Gd7LuO12 [I212121] / r²SCAN and HSE06 / elastic constant (C44) 67.7 GPa / elastic constant (C55) 68.3 GPa / elastic constant (C66) 69.1 GPa
Er<sub>6</sub>CoBr<sub>10</sub> [P-1], at 300 K / r²SCAN+rVV10 / lattice thermal conductivity within one 100 nm grain (a) 0.86 W/(m K) / lattice thermal conductivity within one 100 nm grain (b) 0.67 W/(m K) / lattice thermal conductivity within one 100 nm grain (c) 0.63 W/(m K)
pyrochlore Lu<sub>2</sub>Ti<sub>2</sub>O<sub>7</sub> / r²SCAN / strongest Raman line 305 cm-1 / strongest Raman line percent of area 59 / strongest Raman line efficiency 690 ×10⁻⁹ per cm per sr / total Raman efficiency 1200 ×10⁻⁹ per cm per sr / mean electronic permittivity 5.47
chalcostibite CuSbS<sub>2</sub> / r²SCAN+rVV10 / isochoric specific heat at 298 K 0.370 J/(g K)
Mg<sub>2</sub>ZnN<sub>2</sub> [C2/m], electrons / r²SCAN+SOC (remark: The undoped crystal's own electrons and holes change the coefficient by 10 μV/K or more up to 10¹⁸ per cm³ at 900 K, and the second set's often at heavier doping and lower temperature too. Those values hang on the gap, and on giving electrons and holes the same relaxation time. r2SCAN usually makes a gap too narrow. HSE06 gives these bands a gap of 1.71 eV) / Seebeck coefficient at 900 K (doping 1e+18 per cm³) -440 μV/K / Seebeck coefficient at 900 K (doping 1e+19 per cm³) -259 μV/K / Seebeck coefficient at 900 K (doping 1e+20 per cm³) -102 μV/K
BaAgBiSe3 [P21/m], holes / r²SCAN+SOC (remark: The undoped crystal's own electrons and holes change the coefficient by 10 μV/K or more up to 10¹⁸ per cm³ at 600 K and up to 10¹⁹ at 900 K, and the second set's often at heavier doping and lower temperature too. Those values, of which some even have their sign reversed, hang on the gap, and on giving electrons and holes the same relaxation time. r2SCAN usually makes a gap too narrow. HSE06 gives these bands a gap of 1.00 eV) / Seebeck coefficient at 600 K (doping 1e+18 per cm³) 407 μV/K / Seebeck coefficient at 600 K (doping 1e+19 per cm³) 449 μV/K / Seebeck coefficient at 600 K (doping 1e+20 per cm³) 253 μV/K / Seebeck coefficient at 600 K (doping 1e+21 per cm³) 52 μV/K
SrP2 [P21/c] / HSE06+SOC / undoped carriers of each sign (900 K) 1.4e+16 per cm³
BaMnAlF<sub>7</sub> [C2/c], at 300 K / r²SCAN+U / lattice thermal conductivity within one 100 nm grain (a) 0.83 W/(m K) / lattice thermal conductivity within one 100 nm grain (b) 0.96 W/(m K) / lattice thermal conductivity within one 100 nm grain (c) 1.0 W/(m K)
calcite CaCO<sub>3</sub> [R-3c] / r²SCAN / mean phonon frequency (Ca) 215 cm-1 / mean phonon frequency (C) 1010 cm-1 / mean phonon frequency (O) 497 cm-1
Cu<sub>2</sub>ScGaO<sub>4</sub> [P-3m1] / r²SCAN (remark: without LO-TO splitting) / highest zone-center phonon frequency 752 cm⁻¹
Mg3WN3 [Cmcm] / r²SCAN+SOC (remark: The undoped crystal's own electrons and holes change the coefficient by 10 μV/K or more up to 10²⁰ per cm³ at 300 K, up to 10²⁰ at 600 K and up to 10²¹ at 900 K, and the second set's often at heavier doping and lower temperature too. Those values, of which some even have their sign reversed, hang on the overlap, and on giving electrons and holes the same relaxation time. r2SCAN can close a real gap) / undoped Seebeck coefficient (300 K) 2 μV/K / undoped Seebeck coefficient (600 K) -3 μV/K / undoped Seebeck coefficient (900 K) -5 μV/K
La<sub>2</sub>CoMnO<sub>6</sub> [R-3] / PBEsol+U / strongest infrared line 403 cm-1 / strongest infrared line's intensity 2214 km/mol / total infrared intensity 9450 km/mol / highest polar longitudinal frequency 646 cm-1